[HSE06-D3(BJ)//r²SCAN+rVV10 with a ωB97M-V cluster correction] β-Si3N4(0001) with respective NH2 and NH surface densities of 6.0 and 6.0 nm⁻², reaction NH2* + aniline → NHPh* + NH3 (surface group's replacement), cell area 1.50 nm² (remark: not checked against measurements): reaction barrier with respect to the adsorbed initial state = 2.17 eV, transition state energy E_TS referenced to the non-interacting reactants = 1.56 eV, reverse activation energy relative to the adsorbed products = 1.69 eV, effective activation barrier E_eff (maximum height of any state above any preceding state, desorption included) = 2.17 eV
[transition-state theory on rev-vdW-DF2//r²SCAN+rVV10] otherwise H-covered 4H-SiC(000-1), reaction F* + H* → HF(g) (recombinative desorption) at two neighbouring top atoms (C-F and C-H), 0.98 nm² cell (remark: r2SCAN+rVV10 missed its lab check on barriers; a spin crossing wasn't calculated): barrier-crossing rate constant at 1100 °C expressed as log10(k/s⁻¹) = 5.0, barrier-crossing rate constant at 1350 °C expressed as log10(k/s⁻¹) = 6.6, barrier-crossing rate constant at 1600 °C expressed as log10(k/s⁻¹) = 7.7